crystal	symmetry	system	theory	remark	result
Cu2Bi2Al2S3Cl8	P63/m	sheet, 1 layer	PBE+D3(BJ)	-	average nearest-neighbour interatomic distance 2.234 angstrom; thickness t measured between outermost atomic centres 12.39 angstrom; cell parameter a 6.516 angstrom
BiSbSTe2	R3m, rhombohedral	ultrathin sheet, 1 ML	PBE+D3(BJ)	doubtful	IP 5.09 eV
AlLiPI	R3m, rhombohedral	-	SevenNet-l3i5 (machine-learned potential)	-	formation energy per atom -0.27 eV atom⁻¹
Ir2Pd2GeSi	P3m1	(11-20) surface, 6.2 Å film	PBE	-	E_vac − EF 4.77 eV